According to CAM-B3LYP, Bi_{Te} (6-fold site) in Te4O9 (space group R-3) (1 in 8) (remark: doubtful) has a net spin moment of the cell of 0.250 μB and a largest spin moment on one atom of 0.022 μB.
At the DFT-PBEsol level, Hf_{Mg} in orthorhombic magnesium metasilicate perovskite (1 in 8) (remark: doubtful: the moment doesn't fit the electron count, so bands are partly filled on this k-mesh) shows a net spin moment of the cell of 1.187 μB and a largest spin moment on one atom of 0.665 μB.
According to PBEsol+SOC, a substitutional vanadium impurity at the Si site in CdI2-type silicon(IV) sulfide (1 in 9) has a net spin moment of the cell of 0.999 μB, a largest spin moment on one atom of 0.943 μB and a largest orbital moment on one atom, in size of 0.066 μB.
According to DFT-PBEsol, neutral Va_{Cd} (next to 3 S and 1 Te) in ordered Cd0.8Hg0.2S0.6Te0.4 (space group Cm) (30-atom cell) (remark: doubtful) has a net spin moment of the cell of 0.455 μB and a largest spin moment on one atom of 0.044 μB.
At the LDA+U level, W_{Sc} in hexagonal delafossite ScCuO2 (12.5% W) shows a net spin moment of the cell of 3 μB and a largest spin moment on one atom of 1.792 μB.
At the r2SCAN+D4 level, Si_{Ga} in In5GaP2As4 (space group P3m1) (1 in 4) (remark: doubtful: the moment doesn't fit the electron count, so bands are partly filled on this k-mesh) shows a net spin moment of the cell of 0.556 μB and a largest spin moment on one atom of 0.097 μB.
According to M06-SX, Cd substituting for Ga (site 2 of 3) in AgInGa4Te8 (space group C2) (25% Cd) (remark: doubtful: a missing or small moment may come from starting with too little spin, or none) has a net spin moment of the cell of 0.000 μB and a largest spin moment on one atom of 0.000 μB.
According to DFT-PBEsol, Rh_{Pb} in beta-plumbic oxide (1 in 8) (remark: doubtful: the moment doesn't fit the electron count, so bands are partly filled on this k-mesh) has a net spin moment of the cell of 1.263 μB and a largest spin moment on one atom of 0.628 μB.